Calculated properties

the α-diplatinum silicide(100) surface (9.9 Å thick film) was studied in WC, where its electronic density of states near the Fermi level (within about 0.2 eV) equals 0.440 states/eV per atom.

Within r2SCAN+rVV10, a film, in (101) orientation, of Ni<sub>2</sub>S<sub>2</sub>Tl (thickness ~7 Å, O replacing the outermost S atoms) is found to have an electronic density of states near the Fermi level (within about 0.2 eV) of 0.606 states/eV per atom, a spin polarisation of the electronic states near the Fermi level of -20.34 % and a largest local magnetic moment (spin contribution) of 1.055 Bohr magnetons.

A film, in (0001) orientation, of ruthenium metal (thickness: approx. 13 Å) was studied in PBE, where its electronic density of states near the Fermi level (within about 0.2 eV) equals 0.970 states/eV per atom.

A (110) film of TiNiGe2 (about 10 Å thick (on the ordered crystal's own axes), with Ir for the outermost Ni) was studied in PBE, where its electronic density of states near the Fermi level (within about 0.2 eV) equals 0.640 states/eV per atom.

Within PBE, orthorhombic PtW in No. 51 is found to have an electronic density of states near the Fermi level (within about 0.2 eV) of 0.665 states/eV per atom and an average v<sub>F</sub> of 3.899 10⁵ m/s.

WReSe4 in No. 8 was studied in PBE+D3(BJ), where its electronic density of states near the Fermi level (within about 0.2 eV) equals 0.383 states/eV per atom.

A film, in (100) orientation, of AgIn (film thickness ca. 12 Å, Miller indices {101} in the underlying tetragonal lattice, Al substitution at the outermost In positions) was studied in PBE (remark: doubtful), where its electronic density of states near the Fermi level (within about 0.2 eV) equals 0.377 states/eV per atom.

Within r2SCAN+rVV10, a film, in (110) orientation, of MnPtSb (thickness: approx. 11 Å) is found to have an electronic density of states near the Fermi level (within about 0.2 eV) of 0.417 states/eV per atom, a spin polarisation of the electronic states near the Fermi level of 18.76 % and a largest local magnetic moment (spin contribution) of 4.225 Bohr magnetons.

monoclinic Ge<sub>3</sub>NbSi<sub>3</sub>Ta<sub>2</sub> in No. 5 was studied in PBE, where its electronic density of states near the Fermi level (within about 0.2 eV) equals 0.370 states/eV per atom.

monoclinic NbTe<sub>4</sub>W in No. 8 was studied in r²SCAN, where its electronic density of states near the Fermi level (within about 0.2 eV) equals 0.455 states/eV per atom.

The (100) face of cuprostibite (dicopper antimonide) (4.0 Å thick film) was studied in revPBE, where its electronic density of states near the Fermi level (within about 0.2 eV) equals 0.825 states/eV per atom.

Within optB86b-vdW, Pt2Al3 in P-3m1 is found to have an electronic density of states near the Fermi level (within about 0.2 eV) of 0.176 states/eV per atom.

The (001) surface of W2C in Pbcn (5.2 Å film) was studied in PBEsol (remark: doubtful), where its electronic density of states near the Fermi level (within about 0.2 eV) equals 0.390 states/eV per atom.

Within PBEsol, the (100) surface of SnGe in C2/m (16.1 Å film) is found to have an electronic density of states near the Fermi level (within about 0.2 eV) of 0.460 states/eV per atom.

the cubic AuPd(110) surface in No. 221 (9.1 Å thick film) was studied in rev-vdW-DF2 (remark: doubtful), where its electronic density of states near the Fermi level (within about 0.2 eV) equals 0.805 states/eV per atom.

the monoclinic MoW<sub>6</sub>(110) surface in No. 12 (8.7 Å thick film) was studied in PBEsol, where its electronic density of states near the Fermi level (within about 0.2 eV) equals 0.783 states/eV per atom.

MoGe in P213 was studied in PBEsol, where its electronic density of states near the Fermi level (within about 0.2 eV) equals 0.752 states/eV per atom.

Within PBEsol, the orthorhombic NiPtSi<sub>2</sub>(100) surface in No. 31 (3.5 Å thick film) is found to have an electronic density of states near the Fermi level (within about 0.2 eV) of 0.725 states/eV per atom.

The (001) surface of rock-salt TaC in Fm-3m (17.9 Å film) was studied in LDA, where its electronic density of states near the Fermi level (within about 0.2 eV) equals 0.318 states/eV per atom.

TiPtSi2 in Pmn21 was studied in LDA, where its electronic density of states near the Fermi level (within about 0.2 eV) equals 0.380 states/eV per atom.

the rhombohedral Be<sub>2</sub>Co<sub>4</sub>GaGe(11-20) surface in No. 166 (3.8 Å thick film) was studied in PBE, where its electronic density of states near the Fermi level (within about 0.2 eV) equals 1.539 states/eV per atom.

Within r2SCAN+rVV10, the tetragonal AlCoCuTi(110) surface in No. 99 (9.9 Å thick film) is found to have an electronic density of states near the Fermi level (within about 0.2 eV) of 0.663 states/eV per atom.

A film, in (111) orientation, of Ag<sub>3</sub>Zn (thickness ~9 Å, Pt replacing the outermost Ag atoms) was studied in WC (remark: doubtful), where its electronic density of states near the Fermi level (within about 0.2 eV) equals 0.348 states/eV per atom.

orthorhombic NiSi<sub>3</sub>TiZr in No. 38 was studied in RPBE, where its electronic density of states near the Fermi level (within about 0.2 eV) equals 0.735 states/eV per atom.